First-principles data

Task: estimate the HSE06 ΔSCF on r2SCAN+rVV10 geometries result for a C atom (in C4H10GaO3; bonded to 2 H, O and C) of the adsorbed product of the step O-GaEt2* + O3 → O-GaEt(OOOEt)* (earlier: GaEt3 binds at O-H and loses Et as C2H6) on α-cristobalite SiO2(101) with 4.9 single silanols per nm² (coverage 0.61 per nm²) (remark: its lab check passed, but had no case like this; the product may have lower forms).
Answer: C 1s binding energy (referenced to the vacuum level of the adsorbate-free surface, calibrated to one measured line) 291.44 eV

Q: What does HSE06 ΔSCF on r2SCAN+rVV10 geometries give for a C atom (in a molecule with no bond to the surface; bonded to 2 H and 2 C; one of 2 alike) of intact adsorbed Ru(EtCp)2 on hydroxylated alpha-phase Al2O3 (0001) with 15.3 × 10¹⁴ bridging OH groups per cm² (adsorbate coverage of 0.73 per nm²) (remark: its lab check passed, but had no case like this)?
A: The C 1s binding energy (referenced to the vacuum level of the adsorbate-free surface, calibrated to one measured line) is 289.72 eV.

Task: estimate the HSE06 ΔSCF on r2SCAN+rVV10 geometries result for a C atom (bonded to 3 H and N; one of 6 alike) of intact adsorbed ZrCp(NMe2)3 on bare, unpassivated (-111) surface of the monoclinic polymorph of ZrO2 (adsorbate coverage of 0.75 per nm²) (remark: its lab check passed, but had no case like this).
Answer: C 1s binding energy (referenced to the vacuum level of the adsorbate-free surface, calibrated to one measured line) 290.65 eV

Q: What does HSE06 ΔSCF on r2SCAN+rVV10 geometries give for a C atom (in C3H7O; bonded to 3 H and C; C-C 1.51 Å) of reacted iPrOH (split into C3H7O (on Si) and H (on N)) on bare (0001) face of beta-Si3N4 (adsorbate coverage of 0.67 per nm²) (remark: its lab check passed, but had no case like this; the surface is metastable, as it has a lower form; other products may be lower)?
A: The C 1s binding energy (referenced to the vacuum level of the adsorbate-free surface, calibrated to one measured line) is 289.45 eV.

Task: estimate the PBEsol ΔSCF on r2SCAN+rVV10 geometries result for a C atom (in C5HF6O2; bonded to H and 2 C) of reacted hexafluoroacetylacetone (enol) (split into C5HF6O2 (on Hf) and H (on O)) on aminated m-HfO2(001) surface with bridging NH2 and bridging OH coverages of 3.8 and 3.8 nm⁻², respectively (adsorbate coverage of 0.95 per nm²) (remark: its lab check passed, but had no case like this; the surface is metastable, as it has a lower form; other products may be lower).
Answer: C 1s binding energy (referenced to the vacuum level of the adsorbate-free surface, calibrated to one measured line) 289.24 eV

Task: estimate the RPBE ΔSCF on r2SCAN+rVV10 geometries result for a C atom (bonded to O and W, and to 2 Co of the surface; one of 3 alike) of intact adsorbed W(CO)6 on clean Co(0001) (adsorbate coverage of 1.19 per nm²) (remark: its lab check passed, but had no case like this; at best metastable, as a reacted form is lower).
Answer: E_B(C 1s) (E_F = 0, calibrated to one experimental line) 285.54 eV

Q: What does PBEsol ΔSCF on r2SCAN+rVV10 geometries give for a C atom (in C14H18Ru; bonded to H and 2 C, and to Ru of the surface; C-C 1.44 Å, C-surface Ru 2.26 Å; one of 2 alike) of reacted Ru(EtCp)2 (rearranged) on clean Ru(0001) (adsorbate coverage of 0.99 per nm²) (remark: its lab check passed, but had no case like this; other products may be lower)?
A: The E_B(C 1s) (E_F = 0, calibrated to one experimental line) is 284.23 eV.

Q: What does r2SCAN ΔSCF on r2SCAN+rVV10 geometries give for a C atom (in C4H10N; bonded to 3 H and C; C-C 1.51 Å) of reacted Hf(NEt2)4 (split into C12H30HfN3 (on O) and C4H10N (on Mo)) on Mo(110)-(2×1) with 0.5 ML of O in threefold hollow sites (adsorbate coverage of 0.55 per nm²) (remark: its lab check passed, but had no case like this; other products may be lower)?
A: The E_B(C 1s) (E_F = 0, calibrated to one experimental line) is 284.48 eV.

Q: What does HSE06 ΔSCF on r2SCAN+rVV10 geometries give for a C atom (bonded to 3 H and C) of intact adsorbed EtOH on hydroxylated anatase TiO2(001) surface (4.7 terminal OH/nm²) (adsorbate coverage of 0.78 per nm²) (remark: the real surface's full reconstruction is left out)?
A: The C 1s binding energy (referenced to the vacuum level of the adsorbate-free surface, calibrated to one measured line) is 290.53 eV.

Q: What does r2SCAN ΔSCF on r2SCAN+rVV10 geometries give for a C atom (bonded to 3 H and Si; one of 3 alike) of intact adsorbed SiMe3(NH2) on clean Cu(111) (adsorbate coverage of 1.14 per nm²) (remark: its lab check passed, but had no case like this; the hole is probably overscreened in this small cell)?
A: The E_B(C 1s) (E_F = 0, calibrated to one experimental line) is 284.33 eV.

Task: estimate the PBEsol ΔSCF on r2SCAN+rVV10 geometries result for a C atom (bonded to H and 2 C, and to Ge of the surface) of intact adsorbed RuCp2 on bare (100)-oriented germanium surface with asymmetric dimers in a primitive (2×2) pattern (adsorbate coverage of 0.78 per nm²) (remark: its lab check passed, but had no case like this; partly dissociated, with a bond stretched by over 18%).
Answer: C 1s binding energy (referenced to the vacuum level of the adsorbate-free surface, calibrated to one measured line) 289.06 eV

Q: What does r2SCAN ΔSCF on r2SCAN+rVV10 geometries give for a C atom (bonded to H and 2 C, and to Pd of the surface) of intact adsorbed acetylacetone (enol) on bare Pd(111) (coverage 0.95 per nm²) (remark: its lab check passed, but had no case like this)?
A: The E_B(C 1s) (E_F = 0, calibrated to one experimental line) is 284.13 eV.